Q: What does GGA-PBEsol give for step B, running along a close-packed row and exposing a triangular microfacet, on the nitrogen-terminated (111) surface of titanium nitride (TiN) (No. 225) (unreconstructed, one layer high, from the vicinal (331) surface with terraces 6.0 Å wide, second lowest-energy edge termination in PBEsol at midway chemical potentials, whose least coordinated atom is N with 2 neighbours, with 0.33 more N atoms per period than the crystal and its terraces would have) (remark: may include a rearrangement that the flat terrace's cell can't make)?
A: The lowering of the step energy by relaxation (per period) is 181 meV.

Task: estimate the r2SCAN+rVV10 result for a vacuum-separated ZrO2 (101) slab containing 8 cation planes and constructed from the non-centrosymmetric orthorhombic structure (space group Pca2_1) (polar axis c, at +1.5% biaxial strain, bare) (remark: not checked against measurements; it may have no barrier to the lower form; only metastable).
Answer: vacuum level at the polarization's positive face minus that at its negative face -1.26 eV

Q: What does r2SCAN+rVV10 give for an O atom (in C2H5O2; bonded to H and C) of reacted acetic acid (turned into C2H5O2 (with H from the slab, on Si)) on hydrogen-passivated Si(111) surface with one H per outermost Si atom (coverage 0.87 per nm²) (remark: other products may be lower)?
A: The bond length O-H is 0.97 Å, the bond length O-C is 1.41 Å and the height above the adsorbate-free surface's top heavy atom is 2.4 Å.

Q: What does scalar-relativistic r2SCAN give for an isolated system of one neutral silver atom and one neutral iodine atom (lowest electronic state found, the interaction energy over the bare nuclei's repulsion) (remark: not checked against measurements)?
A: The screening function (2.4 Å apart) is -0.000172.

Task: estimate the r²SCAN result for an O atom (bonded to 1 In, 1 Ga and 1 Zn; 3.24 Å from the defect) at an O vacancy (charge 0; the missing O was bonded to 2 In and 2 Zn; nearest metals In at 1.6 Å, In at 1.9 Å, Zn at 2.4 Å, Zn at 3.1 Å and Ga at 3.6 Å) in amorphous InGaZnO4 of low density (5.53 g/cm³) (remark: not checked against measurements; a learned potential made the glass; with the core hole its sign may differ).
Answer: initial-state O 1s binding-energy shift (relative to its element's mean in the defect-free film) 0.29 eV and initial-state O 1s binding-energy shift (relative to the same atom without the defect) 0.17 eV

Task: estimate the transition-state theory on r2SCAN+rVV10 result for the reaction [C4H11O3P]* + Ru(dmbd)(CO)3 → [C4H11O3P]Ru(dmbd)(CO)2* + CO (Ru(dmbd)(CO)3 = tricarbonyl(2,3-dimethylbutadiene)ruthenium) at a full inhibitor layer of butylphosphonic acid (bound by BuPO3H2 → PC4H10O3* + ½ H2; 5.7 per nm²), less one molecule per cell, on Ru (0001), bare (1.57 nm² cell, gas at 10 Pa) (remark: not checked against measurements; a higher saddle may lie on the way; a spectator ligand has slipped on or left its metal; the reference layer relaxed to a lower form; with estimated vibrations).
Answer: Arrhenius activation energy of the reaction from the adsorbed state (250 °C) 2.76 eV, log10 of the prefactor of the reaction from the adsorbed state in s⁻¹ (250 °C) 11.7, log10 of the rate constant of the reaction from the adsorbed state in s⁻¹ (250 °C) -14.8, log10 of the reverse rate constant in s⁻¹ (250 °C) 10.8 and log10 of the reaction probability per collision (250 °C) -30.1

Q: What does PBE0-D3(BJ) on r2SCAN+rVV10 geometries give for the reaction Si-N + H2S → Si-SH + H-N of one molecule with one Si-N bond in amorphous silicon nitride with 20 at.% incorporated H (SiN:H, simulated as Si44N62H26) (at one 1.77 Å bond picked as typical, with the attacked Si bonded to 1 H and 3 N, and the leaving N to 3 Si at angles of 106° and 126° to the bond) (remark: the glass is a bond-switching model; the highest of 2 saddles; a higher saddle may lie on the way)?
A: The calculated gap of the cell at Γ (at the transition state) is 5.21 eV.

Q: What does HSE06-D3(BJ)//r2SCAN+rVV10 with a CCSD(T) cluster correction give for the etch step (*N)2(*NH)SiF + H2O(g) → (*N)(*NH)SiF(OH) + *NH (H2O breaking the Si-N back bond (to *N)) on β-Si3N4(0001) with 6.0 OH and 6.0 NH per nm² (1.50 nm² cell) (remark: r2SCAN+rVV10 missed its lab check on barriers; a higher saddle may lie on the way; the saddle covers only a later part of the step; the saddle may be that of another motion; the surface is metastable, as it has a lower form)?
A: The activation barrier (from the adsorbed state) is 1.93 eV and the transition-state energy (relative to the separated reactants) is 1.42 eV.

Task: estimate the GGA-PBEsol result for bulk diffusion of Si in fcc Cu (remark: the same calculation in r2SCAN missed its lab check).
Answer: activation energy including any defect formation 1.87 eV

Q: What does r²SCAN give for an O atom (bonded to 1 In and 3 Zn; 3.20 Å from the defect) at an O vacancy holding two H (charge +2; as one H on metal and a hydroxyl; the missing O was bonded to 2 In and 1 Ga; nearest metals Ga at 1.7 Å, In at 2.1 Å, Zn at 3.2 Å, In at 3.3 Å and Zn at 3.4 Å) in amorphous In-Ga-Zn-O (In:Ga:Zn = 5:1:6) (remark: not checked against measurements; a learned potential made the glass; without the cell's charged background, about 0.2 eV higher per unit of positive charge; with the core hole its sign may differ)?
A: The initial-state O 1s binding-energy shift (relative to its element's mean in the defect-free film) is 0.22 eV and the initial-state O 1s binding-energy shift (relative to the same atom without the defect) is 0.06 eV.

Q: What does r2SCAN on r2SCAN+rVV10 geometries give for an O atom (bonded to 2 Si of the surface; one of 3 alike) of reacted O3 (split into 3 × O (on Si)) on dimer-reconstructed Si0.5Ge0.5(100) bearing OH on Si and H on Ge in all dimers, in an alternating left-right pattern along the row (coverage 0.82 per nm²) (remark: one random arrangement of the alloy; other products may be lower)?
A: The Bader charge of O (ground state) is -1.65 e, the Bader charge of O (with the core hole, counting its charge) is -0.98 e, the adsorbate's gain of Bader electrons with the core hole (which overstates the charge transfer) is 0.33 and the range of the initial-state O 1s shifts over the like atoms (highest less lowest) is 0.27 eV.

Q: What does PBEsol + Boltzmann transport with a constant mean free path give for CaPtSi (No. 14) (r2SCAN structure, axes b < a < c) (remark: the same calculation in r2SCAN missed its lab check)?
A: The apparent carrier density from the size of the mean Hall coefficient at 295 K is 2.70 ×10²² cm⁻³ and the Hall mobility at 295 K per nm of mean free path is 0.670 cm²/(V s).

Task: estimate the r²SCAN result for interstitial B in C (Fd-3m) (remark: this charge state isn't settled).
Answer: Bader charge of the B atom (defect charge +1) 2.08 e

Q: What does r2SCAN+rVV10 on rescaled r2SCAN geometries give for the bound O–vacancy pair, with the vacancy on the N site, in AlN2Ti (No. 141) (remark: not checked against measurements)?
A: The log10 of the vacancies per host atom needed to trap half of the O (100 °C) is -87.9, the log10 of the vacancies per host atom needed to trap half of the O (400 °C) is -48.8 and the log10 of the vacancies per host atom needed to trap half of the O (800 °C) is -30.7.

Q: What does ωB97X-D3(BJ) give for gaseous GeCp(OH) (name: (cyclopentadienyl)(hydroxo)germanium)?
A: The zero-point energy is 2.657 eV.

Task: estimate the PBEsol on r2SCAN geometries result for the Al primary knock-on atom (PKA) in aluminum nitride (AlN) (No. 186) (wurtzite structure, bonded to 4 N, 192-atom cell at 0 K, kicked along [-0.7 1 -0.3 0.12], 50° from pointing at a bonded neighbour, on a line that passes 0.8 Å from the Al atom 3.0 Å ahead, one trajectory after a recoil of 39.1 eV) (remark: not checked against measurements).
Answer: potential energy over the perfect crystal's (at the trajectory's highest frame) 27.61 eV

Task: estimate the r2SCAN+rVV10 result for a 3-layer stack of InSe in AbbA CaaC AccA stacking (sites lettered from the bottom, anions in capitals) (remark: not checked against measurements).
Answer: mean electrostatic potential at layer 2's atoms minus layer 1's (from the bottom) 14.1 mV, electron transfer upward from layer 1 to layer 2 -0.42 ×10¹² cm⁻², mean electrostatic potential at layer 3's atoms minus layer 2's (from the bottom) -14.1 mV and electron transfer upward from layer 2 to layer 3 0.13 ×10¹² cm⁻²

Q: What does harmonic transition-state theory on RPBE//rev-vdW-DF2 give for the reaction MoCp(NO)* → Mo(NO)* + (Cp)* on Mo(321) (remark: a ligand is bound by another atom than usual; DFT didn't follow the whole path)?
A: The log10 of the backward rate constant in s⁻¹ (300 °C, per site at unit coverages) is 3.5.

Q: What does r2SCAN+rVV10 give for Be-doped anatase TiO2 with 1 Be substituting for Ti and 1 oxygen vacancy per 8 formula units (lowest arrangement found, stress-free, space group P1) (remark: not checked against measurements)?
A: The mean bond length of Ti is 1.916 Å, the shortest bond of Ti is 1.709 Å, the effective coordination number of Ti is 5.3, the largest displacement of Ti from its ideal site is 0.42 Å, the mean bond length of Be is 1.640 Å and the shortest bond of Be is 1.606 Å.

Task: estimate the ωB97M-V//r2SCAN+rVV10 result for the reaction Hf* + F* + H2(g) → HfH* + HF(g) at a top Hf atom (originally bonded to already come out onto the surface, 6.3 Å from its site, and has 6 F) on fluorine-terminated m-HfO2(-111) with a F surface density of 18.3 nm⁻² (in a rebuilt form of the surface, 1.31 nm² cell) (remark: not checked against measurements; the surface has many rebuilt forms, and lower ones may exist; the surface is metastable, as it has a lower form).
Answer: reaction energy of the ligand's uptake 2.30 eV

Q: What does RPBE//rev-vdW-DF2 give for AlCl + H → Al + HCl (all species adsorbed on Ir(111)) (remark: this method puts whole depositions too far uphill)?
A: The reaction energy (each species adsorbed separately) is 2.46 eV.

Task: estimate the r²SCAN result for polar orthorhombic (Pca21) HfO2 with Ga on 12.5% of the cation sites and Ta on 12.5% of the cation sites (stress-free, one quasi-random Hf24Ga4Ta4O64 cell) (remark: not checked against measurements).
Answer: lattice constant a 5.337 Å, lattice constant b 4.975 Å and lattice constant c 5.035 Å

Q: What does LAK give for CaGaPt (No. 62) (r2SCAN structure, axes b < a < c)?
A: The mean Fermi velocity is 5.62 ×10⁵ m/s.

Task: estimate the r2SCAN+rVV10 result for an O atom (bonded to H and C) of intact adsorbed acetic acid on clean Ge(100)-p(2×2) surface with asymmetric dimers (coverage 0.78 per nm²).
Answer: bond length O-H 1.01 Å, bond length O-C 1.30 Å and height above the adsorbate-free surface's top heavy atom 2.6 Å